* ZnGe5As2 [P-4m2], temperature: 150: Boltzmann equation in r2SCAN (remark: without scattering by electrons) mean lattice thermal conductivity at 150 K by the Boltzmann equation in r2SCAN 62.80 W/(m K), lattice thermal conductivity in its worst direction at 150 K by the Boltzmann equation in r2SCAN 50.28 W/(m K), ratio of the best direction's lattice thermal conductivity to the worst's at 150 K by the Boltzmann equation in r2SCAN 1.37